First-principles data

| Formula | System | Functional | Remark | Result |
|---|---|---|---|---|
| adsorbed platinum cluster of 5 atoms on clean TiN(100) | lowest-lying isomer found, unreacted with the support | GGA-PBEsol | the same calculation in r2SCAN+rVV10 missed its lab check; a larger cell may hold a lower, longer shape | E_b = [n E_adatom/slab − E_cluster/slab − (n − 1) E_slab]/n 0.92 eV; ΔE for detaching one adatom to infinite separation on the surface 0.76 eV; energy per atom relative to the bulk metal 1.17 eV; energy cost of dividing into two surface-bound clusters with 3 and 2 atoms 1.32 eV |
| rhodium cluster (n = 6) on a monolayer MoTe2 support | lowest-lying isomer found, unreacted with the support | HSE06+D3(BJ)//r²SCAN+rVV10 | the same calculation in r2SCAN+rVV10 missed its lab check; rests on an intact structure that is metastable against reacting with the surface | E_b = [n E_adatom/slab − E_cluster/slab − (n − 1) E_slab]/n 0.56 eV; E_bind per atom, free-atom reference (positive = stable) 3.44 eV; energy cost of dividing into two surface-bound clusters with 4 and 2 atoms -0.05 eV |
| a 5-atom Mo cluster on bare cubic TaN(100), distorted | lowest form found, unreacted with the surface | r²SCAN+rVV10 | this method missed its lab check; rests on an intact structure that is metastable against reacting with the surface; the slab's magnetism may be an artefact; a soft, vacancy-free slab, unlike the real crystal | E_b = [n E_adatom/slab − E_cluster/slab − (n − 1) E_slab]/n 1.43 eV; energy per atom relative to the bulk metal 1.73 eV; E_bind per atom, free-atom reference (positive = stable) 4.26 eV; energy cost of dividing into two surface-bound clusters with 3 and 2 atoms 2.58 eV |
| a 6-atom Mo cluster on α-cristobalite SiO2(101) with 2.4 OSiMe3 and 2.4 OH per nm² | lowest form found, unreacted with the surface | r²SCAN+rVV10 | this method missed its lab check; an atom lies within the surface; may include a change of the surface itself; includes the cost of raising sunken adatoms to the surface; rests on an intact structure that is metastable against reacting with the surface | E_b = [n E_adatom/slab − E_cluster/slab − (n − 1) E_slab]/n 2.51 eV; ΔE for detaching one adatom to infinite separation on the surface 3.76 eV |
| a 5-atom Rh cluster on a free monolayer of MoS2, with one top S in 16 missing | lowest form found, unreacted with the surface | rev-vdW-DF2 | the same calculation in r2SCAN+rVV10 missed its lab check; each separated part has a vacancy of its own | E_b = [n E_adatom/slab − E_cluster/slab − (n − 1) E_slab]/n -0.56 eV; energy cost of dividing into two surface-bound clusters with 3 and 2 atoms -0.73 eV |
| 6-atom iridium cluster on the bare (001) face of β-Mo2N | lowest-lying isomer found, unreacted with the support | GGA-PBEsol | the same calculation in r2SCAN+rVV10 missed its lab check; rests on an intact structure that is metastable against reacting with the surface; the flat form isn't level | E_b = [n E_adatom/slab − E_cluster/slab − (n − 1) E_slab]/n 0.26 eV; ΔE for detaching one adatom to infinite separation on the surface 0.50 eV; energy per atom relative to the bulk metal 0.90 eV; E_bind per atom, free-atom reference (positive = stable) 7.47 eV; energy cost of dividing into two surface-bound clusters with 4 and 2 atoms 1.62 eV; energy cost of dividing into two surface-bound clusters with 3 and 3 atoms 1.48 eV |
| adsorbed tungsten cluster of 3 atoms on clean GaAs(110) | putative global minimum, including any reaction with the surface | GGA-PBEsol | the same calculation in r2SCAN+rVV10 missed its lab check; it reacts with the surface, and a lower structure may well be missing | E_b = [n E_adatom/slab − E_cluster/slab − (n − 1) E_slab]/n 1.72 eV; energy per atom relative to the bulk metal 2.47 eV; E_bind per atom, free-atom reference (positive = stable) 6.67 eV |
| Ti_2 on H-terminated Si(100)-(2×1), one H per dimer atom | putative global minimum, including any reaction with the surface | GGA-PBEsol | the same calculation in r2SCAN+rVV10 missed its lab check; an atom lies within the surface; includes the cost of raising sunken adatoms to the surface; it reacts with the surface, and a lower structure may well be missing | E_b = [n E_adatom/slab − E_cluster/slab − (n − 1) E_slab]/n 0.58 eV |
| Ag2 cluster adsorbed on the clean (-111) surface of monoclinic HfO2 | lowest-lying isomer found, unreacted with the support | HSE06+D3(BJ)//r²SCAN+rVV10 | the same calculation in r2SCAN+rVV10 missed its lab check | E_b = [n E_adatom/slab − E_cluster/slab − (n − 1) E_slab]/n 0.86 eV; ΔE for detaching one adatom to infinite separation on the surface 1.73 eV; E_bind per atom, free-atom reference (positive = stable) 1.68 eV |
| a 4-atom Al cluster on 4H-SiC(0001), with one H on each top Si atom | lowest form found, unreacted with the surface | GGA-PBEsol | the same calculation in r2SCAN+rVV10 missed its lab check; a larger cell may hold a lower, longer shape | E_b = [n E_adatom/slab − E_cluster/slab − (n − 1) E_slab]/n 1.35 eV; ΔE for detaching one adatom to infinite separation on the surface 2.41 eV; energy per atom relative to the bulk metal 1.89 eV; E_bind per atom, free-atom reference (positive = stable) 1.92 eV; energy cost of dividing into two surface-bound clusters with 2 and 2 atoms 3.00 eV |
| adsorbed tantalum cluster of 2 atoms on clean MgO(100) | lowest-lying isomer found, unreacted with the support | rev-vdW-DF2 | the same calculation in r2SCAN+rVV10 missed its lab check | E_b = [n E_adatom/slab − E_cluster/slab − (n − 1) E_slab]/n 2.06 eV; ΔE for detaching one adatom to infinite separation on the surface 4.13 eV; energy per atom relative to the bulk metal 4.29 eV; E_bind per atom, free-atom reference (positive = stable) 3.97 eV |
| adsorbed copper cluster of 4 atoms on clean GaN(10-10) | lowest-lying isomer found, unreacted with the support | GGA-PBEsol | the same calculation in r2SCAN+rVV10 missed its lab check; the flat form isn't level | E_b = [n E_adatom/slab − E_cluster/slab − (n − 1) E_slab]/n 0.69 eV; ΔE for detaching one adatom to infinite separation on the surface 0.82 eV; energy per atom relative to the bulk metal 1.00 eV; E_bind per atom, free-atom reference (positive = stable) 3.08 eV; energy cost of dividing into two surface-bound clusters with 2 and 2 atoms 1.03 eV |
| a 6-atom Ta cluster on W(110) | lowest form found, unreacted with the surface | r²SCAN+rVV10 | this method missed its lab check | E_b = [n E_adatom/slab − E_cluster/slab − (n − 1) E_slab]/n 0.62 eV; ΔE for detaching one adatom to infinite separation on the surface 1.01 eV; energy per atom relative to the bulk metal 0.29 eV; E_bind per atom, free-atom reference (positive = stable) 8.01 eV; energy cost of dividing into two surface-bound clusters with 4 and 2 atoms 1.19 eV; energy cost of dividing into two surface-bound clusters with 3 and 3 atoms 1.20 eV |
| Ru4/Mo(110) | lowest-lying isomer found, unreacted with the support | r²SCAN+rVV10 | this method missed its lab check | E_b = [n E_adatom/slab − E_cluster/slab − (n − 1) E_slab]/n 0.09 eV; ΔE for detaching one adatom to infinite separation on the surface 0.18 eV; energy per atom relative to the bulk metal 0.37 eV; E_bind per atom, free-atom reference (positive = stable) 6.30 eV; energy cost of dividing into two surface-bound clusters with 2 and 2 atoms 0.42 eV |
| a 4-atom Rh cluster on bare NiAl(110) | lowest form found, unreacted with the surface | RPBE | the same calculation in r2SCAN+rVV10 missed its lab check; a larger cell may hold a lower, longer shape | E_b = [n E_adatom/slab − E_cluster/slab − (n − 1) E_slab]/n 0.27 eV; ΔE for detaching one adatom to infinite separation on the surface 0.32 eV; energy per atom relative to the bulk metal 0.61 eV; E_bind per atom, free-atom reference (positive = stable) 4.38 eV; energy cost of dividing into two surface-bound clusters with 2 and 2 atoms 0.56 eV |
| Rh_6 on clean W-terminated WC(0001) | lowest-lying isomer found, unreacted with the support | r²SCAN+rVV10 | this method missed its lab check; a larger cell may hold a lower, longer shape | E_b = [n E_adatom/slab − E_cluster/slab − (n − 1) E_slab]/n 0.31 eV; ΔE for detaching one adatom to infinite separation on the surface 0.51 eV; energy per atom relative to the bulk metal -0.39 eV; E_bind per atom, free-atom reference (positive = stable) 6.18 eV; energy cost of dividing into two surface-bound clusters with 4 and 2 atoms 0.74 eV; energy cost of dividing into two surface-bound clusters with 3 and 3 atoms 0.59 eV |
| Nb4/Ru(0001) | lowest-lying isomer found, unreacted with the support | RPBE | the same calculation in r2SCAN+rVV10 missed its lab check | E_b = [n E_adatom/slab − E_cluster/slab − (n − 1) E_slab]/n -0.13 eV; ΔE for detaching one adatom to infinite separation on the surface -0.32 eV; energy per atom relative to the bulk metal 0.13 eV; E_bind per atom, free-atom reference (positive = stable) 6.26 eV; energy cost of dividing into two surface-bound clusters with 2 and 2 atoms -0.22 eV |
| a 2-atom Ta cluster on monolayer h-BN | lowest form found, unreacted with the surface | GGA-PBEsol | the same calculation in r2SCAN+rVV10 missed its lab check | E_b = [n E_adatom/slab − E_cluster/slab − (n − 1) E_slab]/n 2.59 eV; ΔE for detaching one adatom to infinite separation on the surface 5.17 eV; energy per atom relative to the bulk metal 5.39 eV; E_bind per atom, free-atom reference (positive = stable) 3.54 eV |
| Re_2 cluster on graphene | lowest-lying isomer found, unreacted with the support | rev-vdW-DF2 | the same calculation in r2SCAN+rVV10 missed its lab check | E_b = [n E_adatom/slab − E_cluster/slab − (n − 1) E_slab]/n 2.70 eV; ΔE for detaching one adatom to infinite separation on the surface 5.41 eV; energy per atom relative to the bulk metal 5.18 eV; E_bind per atom, free-atom reference (positive = stable) 2.90 eV |
| Ta_2 on clean α-Al2O3(0001) | lowest-lying isomer found, unreacted with the support | GGA-PBEsol | the same calculation in r2SCAN+rVV10 missed its lab check | E_b = [n E_adatom/slab − E_cluster/slab − (n − 1) E_slab]/n 1.11 eV; ΔE for detaching one adatom to infinite separation on the surface 2.21 eV; energy per atom relative to the bulk metal 3.76 eV; E_bind per atom, free-atom reference (positive = stable) 5.17 eV |
| a 6-atom Ru cluster on Ag(111) | lowest form found, unreacted with the surface | GGA-PBEsol | the same calculation in r2SCAN+rVV10 missed its lab check; the program warned about an electronic state | E_b = [n E_adatom/slab − E_cluster/slab − (n − 1) E_slab]/n 2.45 eV; ΔE for detaching one adatom to infinite separation on the surface 3.41 eV; energy per atom relative to the bulk metal 2.27 eV; E_bind per atom, free-atom reference (positive = stable) 5.50 eV; energy cost of dividing into two surface-bound clusters with 4 and 2 atoms 3.67 eV; energy cost of dividing into two surface-bound clusters with 3 and 3 atoms 4.24 eV |
| gold cluster (n = 4) on a monolayer WS2 support | lowest-lying isomer found, unreacted with the support | r²SCAN+rVV10 | this method missed its lab check | E_b = [n E_adatom/slab − E_cluster/slab − (n − 1) E_slab]/n 1.33 eV; ΔE for detaching one adatom to infinite separation on the surface 2.13 eV; energy per atom relative to the bulk metal 1.53 eV; E_bind per atom, free-atom reference (positive = stable) 2.29 eV; energy cost of dividing into two surface-bound clusters with 2 and 2 atoms 1.26 eV |
| a 2-atom Ru cluster on Cu(111) | lowest form found, unreacted with the surface | RPBE | the same calculation in r2SCAN+rVV10 missed its lab check | E_b = [n E_adatom/slab − E_cluster/slab − (n − 1) E_slab]/n 0.83 eV; ΔE for detaching one adatom to infinite separation on the surface 1.67 eV; energy per atom relative to the bulk metal 2.41 eV; E_bind per atom, free-atom reference (positive = stable) 3.57 eV |
| W4/Pt(111) | lowest-lying isomer found, unreacted with the support | RPBE | the same calculation in r2SCAN+rVV10 missed its lab check | E_b = [n E_adatom/slab − E_cluster/slab − (n − 1) E_slab]/n 0.31 eV; ΔE for detaching one adatom to infinite separation on the surface 0.54 eV; energy per atom relative to the bulk metal 1.45 eV; E_bind per atom, free-atom reference (positive = stable) 6.20 eV; energy cost of dividing into two surface-bound clusters with 2 and 2 atoms 1.89 eV |
| 3-atom Ru cluster on the unpassivated (001) surface of β-Mo2N-type tetragonal W2N | lowest-lying isomer found, unreacted with the support | GGA-PBEsol | the same calculation in r2SCAN+rVV10 missed its lab check; rests on an intact structure that is metastable against reacting with the surface; the surface is metastable, as it has a lower form | E_b = [n E_adatom/slab − E_cluster/slab − (n − 1) E_slab]/n 0.10 eV; ΔE for detaching one adatom to infinite separation on the surface 0.59 eV; energy per atom relative to the bulk metal 1.05 eV; E_bind per atom, free-atom reference (positive = stable) 6.72 eV |
| adsorbed cobalt cluster of 4 atoms on clean TaC(100) | lowest-lying isomer found, unreacted with the support | r²SCAN+rVV10 | this method missed its lab check | E_b = [n E_adatom/slab − E_cluster/slab − (n − 1) E_slab]/n 0.92 eV; ΔE for detaching one adatom to infinite separation on the surface 1.39 eV; E_bind per atom, free-atom reference (positive = stable) 3.90 eV; energy cost of dividing into two surface-bound clusters with 2 and 2 atoms 1.20 eV |
| In6/Ta(110) | lowest-lying isomer found, unreacted with the support | GGA-PBEsol | the same calculation in r2SCAN+rVV10 missed its lab check; a larger cell may hold a lower, longer shape | E_b = [n E_adatom/slab − E_cluster/slab − (n − 1) E_slab]/n 0.32 eV; ΔE for detaching one adatom to infinite separation on the surface 0.44 eV; E_bind per atom, free-atom reference (positive = stable) 3.41 eV; energy cost of dividing into two surface-bound clusters with 4 and 2 atoms 0.63 eV; energy cost of dividing into two surface-bound clusters with 3 and 3 atoms 0.60 eV |